Simulation summary

Task: estimate the LAK with a full core hole on r²SCAN geometries result for an O atom (neighbours Ga at 1.81 Å (which has 4 O), Zn at 1.90 Å (4 O), Zn at 2.00 Å (3 O); 3.02 Å from the defect) at an O vacancy (charge 0; the missing O was bonded to 2 In, 1 Ga and 1 Zn; nearest metals Zn at 1.4 Å, In at 1.8 Å, In at 2.3 Å, Ga at 2.7 Å and Ga at 3.8 Å) in amorphous In-Ga-Zn oxide (In:Ga:Zn = 2:3:1) (1 eV broadening, energy scale calibrated to ZnO's measured peak) (remark: not checked against measurements; a learned potential made the glass).
Answer: O K-edge absorption intensity at the top of peak 1 of 3 (as a cross section) 1.23 Mb, O K-edge absorption cross section at the 2nd of 3 peaks 0.43 Mb and maximum cross-section of the 3rd of 3 peaks in the O K-edge absorption spectrum 0.45 Mb

Q: What does transition-state theory on r²SCAN+rVV10 give for a lone Cu adatom on the Mg-alloyed Al(111) surface, with Mg in 25% of top-layer sites (remark: not checked against measurements; the added element's arrangement is assumed)?
A: The jump rate per path along the easiest diffusion direction at 25 °C is 13 s⁻¹, the jump rate per path along the easiest diffusion direction at 100 °C is 2500 s⁻¹, the jump rate per path along the easiest diffusion direction at 250 °C is 1.1e+06 s⁻¹ and the jump rate per path along the easiest diffusion direction at 400 °C is 3.1e+07 s⁻¹.

Q: What does HSE06 ΔSCF on r²SCAN geometries give for an O atom (neighbours Ga at 1.79 Å (which has 4 O), Ga at 1.96 Å (5 O), In at 2.33 Å (4 O); 3.23 Å from the defect) at an O vacancy with one H 2.5 Å away (charge -1; as H on metal; the missing O was bonded to 2 In, 1 Ga and 1 Zn; the metals nearest to the vacant site are In at 1.8 Å, In at 1.9 Å, Ga at 2.3 Å, Zn at 2.5 Å and Zn at 3.7 Å) in a-InGaZnO (In:Ga:Zn = 1:3:2) (remark: not checked against measurements; a learned potential made the glass; metals trap two of the electrons, and in HSE06 such forms are almost never as stable as charge +1; without the cell's charged background, about 0.2 eV higher per unit of positive charge)?
A: The EB(O 1s) − ⟨EB(O 1s, defect-free film)⟩ is -0.50 eV.

Task: estimate the r²SCAN+rVV10//rev-vdW-DF2 result for the reaction Al(CH3)2Cl* → Al(CH3)2* + Cl* on Al-terminated Ni2Al3(10-11) (remark: this method puts whole depositions too far uphill).
Answer: reaction energy E_rxn, non-interacting separate adsorbates -0.16 eV

Task: estimate the r²SCAN+rVV10 result for a 5-atom magnesium nucleus on the clean TaC(100) surface (lowest heaped or upright form).
Answer: shortest Mg-Mg internuclear distance in the cluster 3.03 angstrom, nearest-neighbour distance to surface C 2.21 angstrom, cluster net spin magnetic moment from Hirshfeld analysis 0.0 μB and E_adh, frozen free-cluster reference (positive = bound) 7.01 eV

Task: estimate the DFT (r2SCAN) result for a substitutional bismuth impurity at the carbon site in Si2CN4 (Aea2) (remark: this charge state isn't settled).
Answer: QTAIM charge of the Bi atom with the defect in the +1 charge state 1.66 e

Task: estimate the HSE06 ΔSCF on r²SCAN+rVV10 geometries result for a C atom (bonded to 3 H and O) of intact adsorbed MeOH on bare bixbyite In2O3(111) (coverage 0.56 per nm²) (remark: not checked against measurements).
Answer: C 1s core-level shift (CLS) with respect to carbon bonded to 3 H and one O in the free methanol molecule -0.49 eV

Q: What does DFT (r2SCAN) give for an antimony vacancy in cubic GaSb (net spin 1 μB at charge 0 and 0 μB at charge -1) (remark: one charge is never the lowest (negative U); the same atoms are lower as another defect; from an extrapolated curve; such values missed their lab check)?
A: The relaxation energy in charge state 0, from the equilibrium geometry of charge state -1 is 0.30 eV.